Simulation summary

crystal & space group & case & method & remark & result \\
\hline
reaction Ni(CH2CHCH2)2* → Ni(CH2CHCH2)* + CH2CHCH2* on Ni-terminated δ-Ni2Si(100) (axes b < a < c) precovered with 2.9 CH2CHCH2 per nm² & - & cell cross-section 1.05 nm^2 & harmonic transition-state theory on r2SCAN+rVV10//rev-vdW-DF2 & the same calculation in rev-vdW-DF2 missed its lab check on clean surfaces' barriers; the saddle has no imaginary mode on a rigid slab; may be too fast, as any rise to the separated fragments isn't counted & base-10 logarithm of the forward reaction rate constant in s⁻¹ at 200 °C 5.1; base-10 logarithm of the forward reaction rate constant in s⁻¹ at 300 °C 6.4; base-10 logarithm of the forward reaction rate constant in s⁻¹ at 400 °C 7.4; decadic logarithm of the reactive sticking coefficient at 300 °C in the absence of blocking by the layer -3.0 \\
β-Ga$_{2}$O$_{3}$ & C2/m & nearest-neighbor Zr$_{Ga}$–V$_{Ga}$ pair, defect charge -2, Ga site with CN = 4, host d(Ga–O) = 1.84–1.87 Å & r2SCAN meta-GGA & - & Q_O (Bader, single atom at r = 2.0 Å from the defect centre) -1.31 e; mean Bader charge on 5 O atoms at 2.1 Å from the defect centre -1.31 e; mean Bader charge on 4 Ga atoms at 2.9 Å from the defect centre 1.97 e; mean Bader charge on 3 Ga atoms at 3.4 Å from the defect centre 1.91 e; mean Bader charge on 2 O atoms at 3.8 Å from the defect centre -1.27 e \\
Sn–O bond cleavage in Sn(OH)F$_{2}$-OSn(OH)$_{3}$ (a cluster model of SnO$_{2}$) by HF in aqueous solution & - & microsolvated by 3 extra waters, 1 mol/L etchant, metal binds the entering ligand first & ωB97M-V/SMD//B3LYP-D4 & this method missed its lab check; the metal has fewer neighbors than in many solids, so may react far more easily than its film; the metal may hold too few waters; ωB97M-V's barriers on metals are below measured ones; forms with a further bridge, which can be much lower, were left out & ΔE‡_elec(gas) contribution to ΔG‡ (25 °C) 67.5 kJ mol⁻¹; implicit solvation term in ΔG‡ (25 °C) -3.1 kJ mol⁻¹; ZPE part of the Gibbs barrier (25 °C) -0.7 kJ mol⁻¹; thermal correction to ΔH‡ at 25 °C (ZPE not included) -0.5 kJ mol⁻¹; −TΔS contribution to ΔG‡ at 25 °C 0.2 kJ mol⁻¹ \\
gaseous Sc(SiHBrCl)Br2 & - & - & ωB97X-D3(BJ) & a species has a lower isomer & net dipole moment 2.04 D \\
substitutional N on an O site with added F near the amorphous HfO$_{2}$/amorphous In$_{2}$O$_{3}$ interface & - & z = 2.3 Å into amorphous In$_{2}$O$_{3}$, with z = 0 at interface 1 & r2SCAN meta-GGA & one site in one model; includes a wider rearrangement of the stack; not checked against measurements & passivation reaction energy at the midgap Fermi level of amorphous In$_{2}$O$_{3}$, chemical potential set by F$_{2}$ molecules (negative if exothermic) -3.80 eV; ΔE$_{pass}$ for HF → passivated defect + 1/2 H$_{2}$, E$_{F}$ at midgap of a-In$_{2}$O$_{3}$ (negative = exothermic) -0.98 eV \\
4H-SiC & - & defect pair of substitutional scandium on the silicon site and substitutional vanadium on the silicon site, 4H polytype, charge +1, spin 1/2, on the quasi-cubic site of Si and the quasi-cubic site of Si, about C1 symmetry, nucleus: C with 4 Si at 1.90 to 1.95 Å and 1 Sc at 2.94 Å, 3.17 Å from the atom with the most spin & HSE06 hybrid DFT & - & A(¹³C) principal value (smallest in magnitude) 2.67 MHz; intermediate-magnitude principal value of the ¹³C hyperfine tensor 3.09 MHz; largest-magnitude principal value of the ¹³C hyperfine tensor 12.6 MHz; core polarisation term of the ¹³C isotropic HFCC -3.42 MHz \\
(101) face of alpha-cristobalite (SiO$_{2}$) bearing 4.9 chlorine atoms per square nanometer & - & O atom (in O3; bonded to O, and to Cl of the surface) of reacted O3 (turned into ClO3 (with Cl from the slab, on Si)), surface coverage 0.61 nm⁻² & r2SCAN+rVV10 & other products may be lower & bond length d(O-O) 1.29 angstrom; O–Cl(surf) bond length 1.82 angstrom; height relative to the topmost heavy atom of the surface before adsorption 1.1 angstrom \\
Co(0001) (clean surface) & - & surface Co atom (bonded to 9 Co, and to C and Al of the adsorbate; 0.1 Å above the adsorbate-free surface's top heavy atom) beside intact adsorbed AlEt3, surface coverage 1.19 nm⁻² & r2SCAN ΔSCF on r2SCAN+rVV10 geometries & its lab check passed, but had no case like this; partly dissociated, with a bond stretched by over 18%; its calibration, in a metal, may not carry over; at best metastable, as a reacted form is lower; about the mean of a spin-split line & Co 2p3/2 core-level binding energy relative to E$_{F}$ (calibrated against one experimental peak) 778.40 eV \\
gaseous Pb(OH)2 & - & name: dihydroxolead & binary-encounter-Bethe (BEB) theory on G0W0 levels//ωB97X-D3(BJ) & not checked against measurements; too low, as an outer core shell is left out & k$_{iz}$ (Maxwellian, T$_{e}$ = 2 eV) 2.4e-16 m³/s; k$_{iz}$ (Maxwellian, T$_{e}$ = 3 eV) 1.9e-15 m³/s; k$_{iz}$ (Maxwellian, T$_{e}$ = 5 eV) 1.2e-14 m³/s; k$_{iz}$ (Maxwellian, T$_{e}$ = 10 eV) 6e-14 m³/s \\
gas-phase dissociative electron attachment e⁻ + MnCp(CO)2(PH3) → MnCp(CO)2⁻ + PH3 & - & - & PBE0-D3(BJ)//ωB97X-D3(BJ) & not checked against measurements; the double hybrid and the other functionals disagree & thermochemical threshold E$_{th}$(0 K) 0.14 eV \\
Rh(cyclo-C(CHCH$_{3}$)CHCHCHCH)* → Rh* + cyclo-C(CHCH$_{3}$)CHCHCHCH* on Rh(100) & - & - & harmonic transition-state theory on RPBE//rev-vdW-DF2 & DFT didn't follow the whole path & log₁₀(k_−1/s⁻¹), reverse step, per site with θ = 1 for each reacting adsorbate, T = 300 °C 5.6 \\
ZrN & Fm$\bar{3}$m & [111] tensile test under a steady hydrostatic tensile preload of 2 GPa, otherwise free to deform, stress and strain zeroed after preloading & r2SCAN meta-GGA & - & relative change in volume ΔV/V$_{0}$ under 1% tensile strain 0.4 %; relative change in volume ΔV/V$_{0}$ under 2.5% tensile strain 1.1 %; relative change in volume ΔV/V$_{0}$ under 5% tensile strain 2.3 %; relative change in volume ΔV/V$_{0}$ under 7.5% tensile strain 3.5 %; relative change in volume ΔV/V$_{0}$ under 10% tensile strain 4.9 %; relative change in volume ΔV/V$_{0}$ under 12.5% tensile strain 6.4 % \\